Simulation summary

With DFT (PBEsol), we obtain for the (100) face of Pt2HfMgSr [I-4m2, no. 119] (d_slab = 6.5 Å) a calculated band gap of 0.0 eV.

Calculations on the (11-20) face of GaVO2 [R-3m, no. 166] (d_slab = 5.5 Å) with hybrid DFT (HSE06) yield a calculated band gap of 0.0 eV.

With hybrid DFT (HSE06), we obtain for a (110) film of Sr4Ca3 (about 10 Å thick ({110} on the underlying cubic axes), with Ba for the outermost Ca) a calculated band gap of 0.0 eV.

With MS-B86bl, we obtain for the (11-20) face of AuSrAs [P-6m2, no. 187] (d_slab = 4.4 Å) a calculated band gap of 0.3 eV.

With hybrid DFT (HSE06), we obtain for Sn2In3RhSc3 [P-62m, no. 189] a calculated band gap of 0.0 eV.

With hybrid DFT (HSE06), we obtain for the (100) face of In2Pd [Fddd, no. 70] (d_slab = 8.2 Å) a calculated band gap of 0.0 eV.

Calculations on a free-standing 2D crystal of PdPtTe3Se [P3m1, no. 156] (layer count 2) with r2SCAN+D3(BJ) yield a calculated band gap of 0.0 eV.

With PBEsol+D3, we obtain for the (11-20) surface of AgAlSe2 [P3m1] (7.4 Å film) (remark: doubtful: the cells may differ in a second way, such as a distortion that only some of them made, so their differences needn't come from the stated change) a calculated band gap of 2.0 eV. When bulk AgAlSe2 (chalcopyrite, I-42d) is measured, the band gap is 2.55 eV.

Calculations on BaInTaO5 [C2/c] with r2SCAN+D3(BJ)-ATM yield a calculated band gap of 3.3 eV.

With hybrid DFT (HSE06), we obtain for MgCsP [P4/nmm, no. 129] a calculated band gap of 2.1 eV.

With hybrid DFT (HSE06), we obtain for MoW5Ta [Fmm2, no. 42] a calculated band gap of 0.0 eV.

With vdW-DF3-opt2, we obtain for In3AgAu2Ca3 [P-62m, no. 189] a calculated band gap of 0.0 eV.

Calculations on the (100) face of Sn2Ge3SeTe4 [Imm2, no. 44] (d_slab = 8.4 Å) with optPBE-vdW yield a calculated band gap of 0.3 eV.

With hybrid DFT (HSE06), we obtain for Sn2Ag2Au [I4mm, no. 107] a calculated band gap of 0.0 eV.

Calculations on a (11-20) surface slab of SnAuBa (about 12 Å thick, with silicon in place of the outermost tin) with hybrid DFT (HSE06) yield a calculated band gap of 0.0 eV.

With BEEF-vdW, we obtain for the (11-20) face of AuLuSi [P-6m2, no. 187] (d_slab = 8.5 Å) a calculated band gap of 0.0 eV.

With hybrid DFT (HSE06), we obtain for a (001) surface slab of InRh2Ta2 (thickness ≈ 8 Å, indices referred to the ordered cell, Nb substituted for the outermost Ta) a calculated band gap of 0.0 eV.

With HISS, we obtain for a (110) film of Au8Sb (about 13 Å thick) a calculated band gap of 0.0 eV.

With evGW0@r2SCAN, we obtain for Pb6S2TeSe3 [C2, no. 5] a calculated band gap of 0.7 eV.

With EV93, we obtain for a (10-10) surface slab of W6Ta (roughly 10 Å in thickness, corresponding to a {541} face of the cubic parent) a calculated band gap of 0.0 eV.

Calculations on Nb2La2CaBa3O12 [Pm, no. 6] with DFT (r2SCAN) yield a calculated band gap of 3.7 eV.

Calculations on the (100) face of Cu3Ni2Y2 [C2/m, no. 12] (d_slab = 4.4 Å) with hybrid DFT (HSE06) yield a calculated band gap of 0.0 eV.

Calculations on Ni5AgAu2In16 [I222] with hybrid DFT (HSE06) yield a calculated band gap of 0.0 eV.

With N12-SX, we obtain for Cu2CoIrS4 [Pm] a calculated band gap of 1.7 eV.